Computed values

[HISS] InNiVBr₆ [P312, trigonal] (remark: not the ground state): magnetization M = 0.45 μB/atom
[r²SCAN] Mn₃V₂O₈ (manganese(II) orthovanadate) [P1̄, triclinic], lattice fixed to that of Zn₃V₂O₈: magnetization M = 1.15 μB/atom
[PBEsol+SOC] CoAlGe [P4/nmm]: magnetization M = 0.15 μB/atom
[r²SCAN] Cu₃PtNi₂ [P3m1, trigonal]: magnetization M = 0.23 μB/atom